Computed values

* disilicon dinitride oxide (Cmc21, no. 36), B-P pair (BSi–PSi): HSE06 (remark: some electrons of B_Si–P_Si(-4) may be the host's own; B_Si–P_Si(-4) may not be converged; the host may rearrange around B_Si–P_Si(-4); shallow levels aren't counted) lowest stable q -4 e
* wurtzite AlN (P63mc), B on Al's site next to a vacancy of N: HSE06 (remark: B_Al–v_N(-3) can rearrange into a lower defect; B_Al–v_N can rearrange into a lower defect; shallow levels aren't counted) lowest stable q -3 e
* indium gallium zinc oxide (P2/m, no. 10), Sn-vacancy pair (SnGa–VIn), alloy with ordered site occupancy: HSE06 (remark: Sn_Ga–v_In(-2) can rearrange into a lower defect; Sn_Ga–v_In can rearrange into a lower defect; shallow levels aren't counted) lowest stable q -2 e
* monoclinic gallium sesquioxide, N-S pair (NO–SO): HSE06 (remark: shallow levels aren't counted) lowest stable q -1 e
* monoclinic zirconium(IV) oxide, C-H pair (C_{O}–H_{i}): HSE06 (remark: shallow levels aren't counted) lowest stable q -3 e
* monoclinic hafnium(IV) oxide (P21/c, no. 14), Ca-Li pair (Ca_{Hf}–Li_{i}): HSE06 (remark: shallow levels aren't counted) lowest stable q -1 e
* rutile titanium(IV) oxide (P42/mnm, no. 136), Al-Mg pair (AlTi–MgTi): HSE06 (remark: sensitive to the host's soft mode; shallow levels aren't counted) lowest stable q -3 e
* zinc-blende gallium monoarsenide, N-O pair (NAs–OAs): HSE06 (remark: the host may rearrange around N_As–O_As(-1); shallow levels aren't counted) lowest stable q -1 e
* C-type yttrium sesquioxide, Al-Ca pair (AlY–CaY): HSE06 (remark: shallow levels aren't counted) lowest stable q -1 e
* HfZrO4 (Pc), C on O's site next to La on Zr's site, an ordered alloy: HSE06 (remark: shallow levels aren't counted) lowest stable q -3 e
* alpha-beryllium monoxide, O vacancy (VO): HSE06 (remark: some electrons of v_O(-4) may be the host's own; v_O(-4) has rearranged away from the named sites; v_O(-4) may not be converged; the host may rearrange around v_O(-4); shallow levels aren't counted) lowest stable q -4 e
* tetragonal germanium(IV) oxide, vacancy-H pair (V_{O}–H_{i}): HSE06 (remark: the atom fills the vacancy; shallow levels aren't counted) lowest stable q 1 e
* 4H-carborundum, F-N pair (FC–NC): HSE06 (remark: shallow levels aren't counted) lowest stable q -1 e
* hexagonal gallium mononitride, Si-vacancy pair (SiGa–VN): HSE06 (remark: shallow levels aren't counted) lowest stable q 0 e
* bixbyite diindium trioxide (Ia-3, no. 206), W-vacancy pair (WIn–VIn): HSE06 (remark: shallow levels aren't counted) lowest stable q 0 e
* zinc-blende SiGe, P-H pair (P_{Si}–H_{i}), alloy with ordered site occupancy: HSE06 (remark: shallow levels aren't counted) lowest stable q 0 e
* alpha-Al2O3 (R-3c), Zn on Al's site next to Zr on Al's site: HSE06 (remark: Zn_Al–Zr_Al(-3) has rearranged away from the named sites; some electrons of Zn_Al–Zr_Al(-3) may be the host's own; shallow levels aren't counted) lowest stable q -3 e
* hafnon (hafnium(IV) silicate), P-vacancy pair (PSi–VHf): HSE06 (remark: P_Si–v_Hf(-5) may not be converged; P_Si–v_Hf can rearrange into a lower defect; shallow levels aren't counted) lowest stable q -5 e
* 2H-WS2 (P63/mmc), C on S's site next to O on S's site: HSE06 (remark: shallow levels aren't counted) lowest stable q -2 e
* hexagonal lanthanum sesquioxide (P-3m1, no. 164), Ge-H pair (Ge_{La}–H_{i}): HSE06 (remark: some electrons of Ge_La–H_i(-3) may be the host's own; the host may rearrange around Ge_La–H_i(-3); shallow levels aren't counted) lowest stable q -3 e
* zinc-blende GaSb (F-43m), interstitial H: HSE06 (remark: the host may rearrange around H_i(-1); shallow levels aren't counted) lowest stable q -1 e
* α-quartz SiO2 (P3221), C on Si's site next to Sn on Si's site: HSE06 (remark: the host may rearrange around C_Si–Sn_Si(-2); shallow levels aren't counted) lowest stable q -2 e
* cassiterite (tin(IV) oxide), Sb-vacancy pair (SbSn–VSn): HSE06 (remark: Sb_Sn–v_Sn can rearrange into a lower defect; shallow levels aren't counted) lowest stable q -3 e
* h-BN (P63/mmc), C on B's site next to N on B's site: HSE06 (remark: some electrons of C_B–N_B(-2) may be the host's own; shallow levels aren't counted) lowest stable q -2 e